First-principles data

Crystal, Space group, Functional, Energy of formation [eV/atom], experiment
Cd₂InAsS₂, "Cmc2₁, orthorhombic", HSE, -0.6, -
Zn₃(PO₄)₂, "P1̄, triclinic", HSE, -2.0, Zn3(PO4)2 (phase not stated): formation enthalpy -2892 kJ/mol (298 K)